DFT results

CrPd2Ag (space group #123), P = 16 GPa | PBEsol | a: 3.865 angstrom | c-axis lattice parameter: 3.659 angstrom | volumetric mass density: 11.32 g/cm3 | average nearest-neighbour interatomic distance: 2.661 angstrom
Zr2Pt2Te3Se5 (space group #6) | r2SCAN+rVV10 | a: 6.669 angstrom | cell parameter along the b axis: 3.853 angstrom | c-axis lattice parameter: 11.98 angstrom | volumetric mass density: 7.285 g/cm3 | average nearest-neighbour interatomic distance: 2.659 angstrom | β (conventional cell): 90.09 °
C2H6Cd (space group #14), P = 6 GPa | r2SCAN+D3(BJ) | a: 6.339 angstrom | cell parameter along the b axis: 7.139 angstrom | c-axis lattice parameter: 6.701 angstrom | volumetric mass density: 3.408 g/cm3 | average nearest-neighbour interatomic distance: 1.200 angstrom | shortest H–X distance (X in the first shell): 1.083 angstrom
L12 NpGa3 | PBEsol | a: 4.185 angstrom | volumetric mass density: 10.11 g/cm3 | average nearest-neighbour interatomic distance: 2.959 angstrom
Mn3Pt5 (space group #10) | r2SCAN | a: 5.489 angstrom | cell parameter along the b axis: 3.951 angstrom | c-axis lattice parameter: 5.494 angstrom | volumetric mass density: 15.90 g/cm3 | average nearest-neighbour interatomic distance: 2.713 angstrom | β (conventional cell): 91.29 °
Gd2NiZn3 (space group #25), uniaxial [010] strain of -0.75% | PBEsol | a: 3.485 angstrom | cell parameter along the b axis: 4.310 angstrom | c-axis lattice parameter: 7.531 angstrom | volumetric mass density: 8.357 g/cm3 | average nearest-neighbour interatomic distance: 2.636 angstrom | shortest Ni–X distance (X in the first shell): 2.489 angstrom
PbSnS3 (space group Pm-3m), at 12 GPa | r2SCAN | a: 4.757 angstrom | volumetric mass density: 6.510 g/cm3 | average nearest-neighbour interatomic distance: 2.576 angstrom | ⟨d_NN⟩ (Pb site, 12-fold coordination): 3.364 angstrom [observed: PbSnS3 (orthorhombic, Pnma) at ambient pressure: density 6.01 g/cm³ (calculated from X-ray cell)]
ScNb2O6 (space group #4), uniaxial [100] strain of -1% | r2SCAN | a: 5.665 angstrom | cell parameter along the b axis: 4.798 angstrom | c-axis lattice parameter: 7.889 angstrom | volumetric mass density: 5.073 g/cm3 | average nearest-neighbour interatomic distance: 1.987 angstrom | shortest Nb–X distance (X in the first shell): 1.928 angstrom